Simulation summary

[HSE] bixbyite In2O3, O_i center, in its lowest form at each charge (remark: not checked against measurements): ΔV_rel (q = +2, EF = EV) = 11.5 Å^3, V_rel (q = +2, EF = CBM) = 23.4 Å^3, lowest (most negative or least positive) strain derivative of the formation energy among defect orientations, (001) biaxial tension, charge state +2, Fermi level at the valence band maximum = -201 meV/%, biaxial strain coefficient of the defect formation energy ((001) plane, tensile positive), highest value over all orientations, charge state +2, Fermi energy at the valence-band edge = -50 meV/%, strain derivative of the defect formation energy for uniaxial stress along [110] (tensile strain positive), charge state +2, EF at the VBM, minimum over defect orientations = -80 meV/%, formation energy change per unit tensile strain under [110] uniaxial stress, highest value over orientations, q = +2, EF at the valence band maximum = 7 meV/%
[ωB97M-V/SMD//B3LYP-D4 with 12 explicit outer waters] [Zn(H2P2O7)(H2O)4] (solvent: water), octahedral, singlet, ligand bound by 2 phosphoryl O, protonated at phosphoryl O ×2; ligand, in any protonation state: pyrophosphate: net intrinsic atomic orbital charge of the outer-sphere water molecules = 0.18 e
[DD-r2SCAN] 4H-SiC, Zn_Si center, in its lowest form at each charge (remark: not checked against measurements): charge-state transition level (-/2-) referenced to the VBM = 1.49 eV, dε(-1/-2)/dP, referenced to the VBM = 3 meV/GPa, pressure coefficient of the (-1/-2) transition level relative to the conduction band, as depth below the CBM = 0 meV/GPa
[LAK] hexagonal NiWP (No. 189), r2SCAN structure: G/A (ballistic) across (0001) = 0.459 ×10¹⁵ S/m², G/A (ballistic) across (10-10) = 0.476 ×10¹⁵ S/m², G/A (ballistic) across (11-20) = 0.476 ×10¹⁵ S/m², G/A (ballistic) across (10-11) = 0.470 ×10¹⁵ S/m²
[rev-vdW-DF2] hydroxyl-terminated α-Al2O3(0001) (15.3 μ-OH/nm²), band of the O-H stretch of weakly hydrogen-bonded OH bonded to two Al and Mo (one mode per cell) at the reacting site after the step O-H* + O-MoF5* → (O)2MoF4* + HF (earlier: MoF6 binds at O-H and loses F as HF), 1.4 nm² cell (remark: such values missed their lab check in r2SCAN+rVV10; the product may have lower forms): ν̃_harm = 3629 cm-1
[r²SCAN] amorphous In-Ga-Zn-O (In:Ga:Zn = 2:1:1), Zn atom (neighbours O at 1.89, 1.90 and 1.97 Å; nearest metal In at 2.97 Å; 1.92 Å from the defect) at an O vacancy (charge +1; the missing O was bonded to 3 In and 1 Zn; nearest metals Zn at 1.9 Å, In at 2.0 Å, In at 2.4 Å, In at 2.7 Å and Zn at 3.5 Å) (remark: a learned potential made the glass; this form is never the stable one in HSE06): s-channel spin population in the atom's projector augmented-wave sphere = 0.010 electrons, p component of the local spin magnetization in the PAW sphere = 0.026 electrons, d contribution to the atomic spin moment inside the PAW sphere = 0.017 electrons
[ωB97M-V//ωB97X-D3(BJ)] the gas-phase dissociation HfCl3(NH3) → HfCl2(NH3) + Cl (remark: not checked against measurements; spin-contaminated): BDE at 0 K = 5.31 eV
[r²SCAN] H_i defect in amorphous In-Ga-Zn oxide, cation ratio In:Ga:Zn = 1:1:2, charge -1, as a hydroxyl whose O is bonded to Zn at 1.90 Å, Zn at 2.03 Å, Zn at 2.19 Å, with the next O 1.67 Å from H (remark: a learned potential made the glass; this method's wavenumbers just missed their lab check): harmonic ν(O-H) = 2992 cm-1, d_O-H = 1.001 Å, net Bader charge of H = 0.62 e
[r2SCAN + harmonic transition-state theory] N dangling bond (backed by two Si) near the interface of nitrided SiO2 on Si0.75Ge0.25(110) strained to Si, 0.3 Å into the amorphous SiO2 from interface 2, total charge 0, reaction: N• + H2 → N-H + H (remark: one path at one site in one model; the released atom ends up bonded, not free; only H's modes are counted; no tunnelling; not checked against measurements): H/D KIE for the reverse step at 125 °C = 7.0, H/D KIE for the reverse step at 400 °C = 3.1
[HSE06 on r2SCAN+rVV10 geometries] slab model of the antipolar orthorhombic Pbca ZrO2 (100) surface (free-standing, 6 cation layers), indexed on a 10.1 × 5.3 × 5.1 Å cell, with 1 × (O replaced by NH) on each face per 27 Å² cell (remark: not checked against measurements; sensitive to the arrangement of H; the k-mesh can miss a band edge): E_vac − E_CBM(bulk) averaged over both faces = 2.20 eV
[r2SCAN+rVV10] α-SnO (No. 129), Ar_i center: net atomic charge of Ar from Bader analysis, defect charge state 0 = -0.10 e
[r²SCAN] polar Pca2₁ phase of HfO2 with 6.25 cat.% In and compensating vacancies on 1.56% of O sites, (001) film at -2% biaxial strain, one quasi-random Hf30In2O63 cell (remark: not checked against measurements): mean static relative permittivity at constant strain = 19.8, ε⊥ (static, normal to the film plane, fixed strain) = 21.3, mean electronic dielectric constant = 4.68, static dielectric tensor component ε11 at fixed strain, with 1 along the long axis a = 17.5, constant-strain static dielectric constant, b-axis component = 20.5, clamped static relative permittivity along the polar axis c = 21.3
[r2SCAN+rVV10] a free-standing (-111) film of 5 cation layers cut from monoclinic (P21/c) Hf0.5Zr0.5O2, Hf and Zr in alternate planes, with 1 × (O replaced by 2 F) on each face per 44 Å² cell (remark: not checked against measurements): surface energy per unit area (mean of both faces, relative to the crystal and free HF and H2O at 0 K) = 0.49 J/m^2, total energy referenced to the monoclinic (P21/c) bulk crystal and isolated HF and H2O at T = 0 K = 134.7 meV per cation, energy of the exchange reaction between the bare film and HF, evolving H2O, per O replaced by 2 F (negative if exothermic) = -2.574 eV, abs. face-to-face vacuum-level offset = 0.08 eV, IE shift vs. bare film (from bulk Ev, avg. of both faces) = 0.16 eV
[rev-vdW-DF2] surface reaction SiH2CH3_ads → CH3_ads + SiH2_ads over Cu(111) (remark: not checked against measurements): ΔEr (each adsorbed species calculated separately) = 0.94 eV
[r2SCAN+rVV10] PSG with a 1:8 P:Si atomic ratio (modeled as Si32P4O74), one He atom, at one cell's bottleneck, in a ring of 9 Si, 1 P and 10 O atoms, centred 2.21 Å from the nearest atom of the undisturbed glass, closest contact He to O 2.41 Å (remark: not checked against measurements; the glass is a bond-switching model): activation energy for permeation, from the gas phase to the top of the easiest path through the glass = 0.17 eV, migration energy Em (deepest site to the peak of the lowest-barrier path across the glass) = 0.22 eV, permeation-barrier zero-point correction ΔE_ZPE = 0.04 eV
[transition-state theory on rev-vdW-DF2//r2SCAN+rVV10] otherwise H-terminated Si(001)-(2×1), reaction SiCl3* + H* → SiCl2* + HCl(g) (elimination from an adsorbed fragment; the group's Cl leaves with the other site's H, and its Si atom bonds to that site) at neighbouring atoms of two dimers in one row (Ge-SiCl3 and Ge-H), 2.36 nm² cell (remark: not checked against measurements): log10 k (k in s⁻¹) at 400 °C = -4.6, log10 k (k in s⁻¹) at 600 °C = -0.4, log10 k (k in s⁻¹) at 800 °C = 2.3, log10 k (k in s⁻¹) at 1000 °C = 4.1
[r²SCAN] β-Si3N4, V_N-Si_N, on the N site with 3 Si neighbours at a mean 1.73 Å and the N site with 3 Si neighbours at a mean 1.74 Å, net spin 1 μB at charge +3 and 0 μB at charge +2 (remark: the pair isn't bound at some charges; one charge would lose its carrier to a band; such values missed their lab check): effective phonon frequency ħΩ for charge state +3 in the +3/+2 configuration coordinate diagram = 48 meV, Franck–Condon shift dFC in charge state +2, from the geometry of charge state +3 = 0.63 eV, Huang-Rhys parameter for charge state +2, from the relaxed geometry of charge state +3 = 9.6, effective phonon frequency ħΩ for charge state +2 in the +3/+2 configuration coordinate diagram = 53 meV, emission bandwidth at 0 K for electron capture by a center of charge +3 = 0.53 eV
[rev-vdW-DF2 on r2SCAN+rVV10 geometries] single K atom on freestanding 1H-WSe2 monolayer with an Se divacancy formed by removing the top and bottom Se atoms of one column (remark: the same calculation in r2SCAN+rVV10 missed its lab check; the top is a crossing of two electronic states; the highest hop lies on one face, not in the crossing): transition-state energy for penetration relative to the free atom = 4.30 eV, ΔETS for passing through the sheet (ref. adatom on pristine sheet) = 5.19 eV
[r²SCAN] regular Ga-O bond near the interface of amorphous Al2O3 on β-Ga2O3(-201), 1.8 Å into the β-Ga2O3 from interface 1, total charge 0, reaction: Ga-O + H2 → Ga-H + H-O (remark: one path at one site in one model; an end point may not be fully relaxed; not checked against measurements): transition-state energy relative to the isolated neutral site and gas-phase H2 = 3.32 eV
[r2SCAN+rVV10] BuNH2 adsorbed on TiN(111), with a full layer of NH in the places of the next N, coverage 1.08 per nm², intact (remark: an idealized termination): shortest hydrogen bond donated by surface N-H groups, H···N distance = 2.35 Å
[r2SCAN+rVV10] polar Pca2₁ phase of Hf0.5Zr0.5O2 with 3.12 cat.% Ca and compensating vacancies on 1.56% of O sites, (001) film at +3% biaxial strain, one quasi-random Zr16Hf15CaO63 cell: mean Bader charge on Ca atoms = 1.59 e, mean Bader charge on Hf atoms = 2.73 e, mean Bader charge on Zr atoms = 2.69 e, mean Bader charge on O atoms = -1.36 e
[B2GP-PLYP-D3(BJ)//ωB97X-D3(BJ)] the gas-phase dissociative ionization e⁻ + pyrrolidine → C4H8N (SMILES [CH]1CCCN1) + H⁺ + 2 e⁻ (remark: this method's mean absolute error is over its lab check's limit): thermochemical reaction threshold ΔE(0 K) = 17.29 eV
[DFT-LDA] polar Pca2₁ phase of ZrO2 with 3.12 cat.% Ba and compensating vacancies on 1.56% of O sites, (111) film at +3% biaxial strain, one quasi-random Zr31BaO63 cell, uniform polarization reversal with oxygen crossing the cation planes, through Pbcm (remark: not checked against measurements): polarization switching barrier = 151.6 meV per formula unit, energy of the polarization-reversed state with respect to the starting state, for a fixed dopant arrangement = 1.9 meV per formula unit, c-axis spontaneous polarization, half the polarization change on switching = 71.4 μC/cm2
[LAK ΔSCF on r2SCAN geometries] monoclinic HfO2(010) between Pt(111) electrodes, mean line of the regular Hf atoms 3 to 5.5 Å from the metal in the monoclinic HfO2(010) in a stack (remark: one small model of the interface; the oxide's binding energies are probably too high): ΔEB(Hf 4f) relative to HfF4 vapor (solid referred to the Fermi level, vapor to the vacuum level) = -8.72 eV
[r²SCAN] hexagonal Sn3Zr5N (No. 193), r2SCAN structure: G/A (ballistic) across (0001) = 0.354 ×10¹⁵ S/m², G/A (ballistic) across (10-10) = 0.241 ×10¹⁵ S/m², G/A (ballistic) across (11-20) = 0.244 ×10¹⁵ S/m², G/A (ballistic) across (10-11) = 0.328 ×10¹⁵ S/m²
[r2SCAN ΔSCF on HSE06 geometries] amorphous Al2O3 film on amorphous InGaZn4O7, Zn atom (bonded to 4 O at 1.90 to 2.16 Å and 1 Zn at 2.69 Å; 4.4 Å from the defect's centre; 4.4 Å into the amorphous InGaZn4O7 from the interface) at C on O's site with added H (charge +4; spin moment 1 μB; 1.6 Å into the amorphous InGaZn4O7 from the interface) in a stack (remark: atoms' shifts narrowly missed their lab check; one small model of the interface; the mean of any spin-split line; includes a wider rearrangement of the stack; a lower structure may be missing): Zn 2p core-level shift with respect to the mean binding energy in the interior of a-InGaZn4O7 without the defect = 1.01 eV
[HSE06 on r2SCAN+rVV10 geometries] (10-10) 180° domain boundary of R3c LiNbO3, the X wall, at -2% biaxial strain across the polar axis (remark: not checked against measurements; the cell's two walls differ): σDW = 208.3 mJ/m², barrier to domain-wall propagation by one step, whole wall moving together = 23.2 mJ/m²
[r2SCAN+rVV10] polar Pca2₁ phase of Hf0.5Zr0.5O2 with 3.12 cat.% Mg and compensating vacancies on 1.56% of O sites, clamped to the polar phase's (001) plane at 0% biaxial strain, in its own lowest orientation, one quasi-random Zr16Hf15MgO63 cell: effective coordination number of Mg = 5.5, average bond length of Mg = 2.106 Å, effective coordination number of Hf = 6.7, average bond length of Hf = 2.128 Å, effective coordination number of Zr = 6.7, average bond length of Zr = 2.143 Å
[r2SCAN+rVV10] polar orthorhombic (Pca21) Hf0.5Zr0.5O2 with Al on 3.12% of the cation sites, Ga on 3.12% of the cation sites and compensating vacancies on 1.56% of the O sites, stress-free, one quasi-random Hf15Zr15AlGaO63 cell: effective coordination number of Al = 4.1, average bond length of Al = 1.854 Å, effective coordination number of Hf = 6.6, average bond length of Hf = 2.127 Å, effective coordination number of Zr = 6.5, average bond length of Zr = 2.135 Å
[rev-vdW-DF2] a 4-layer stack of BN in Ab Ca Ac Ca stacking, sites lettered from the bottom, anions in capitals (remark: not checked against measurements): vacuum-aligned VBM (upper-side vacuum) = -6.035 eV, CBM energy referenced to the top-surface vacuum level = -1.765 eV
[r2SCAN-D4//ωB97X-D3(BJ)] the gas-phase dissociative ionization e⁻ + SiMe3(NHSiMe3) → SiMe2(NHSiMe3) + CH3⁺ + 2 e⁻ (remark: not checked against measurements): thermochemical reaction threshold ΔE(0 K) = 13.75 eV
[RPBE//r2SCAN+rVV10] hydroxylated α-cristobalite SiO2(101) with 4.9 single silanols per nm², reaction O-H* + GaEt3 → O-GaEt2* + C2H6 (first ligand exchange), 1.63 nm² cell (remark: not checked against measurements): precursor-state adsorption energy before reaction (negative = bound) = 0.28 eV, reaction energy ΔE, separated reactants → separated products = -0.99 eV, energy of reaction from isolated reactants to isolated products, at the best site identified = -0.97 eV, E(adsorbed products) − E(separated reactants), before desorption = -0.73 eV, energy required to desorb the gaseous product = -0.26 eV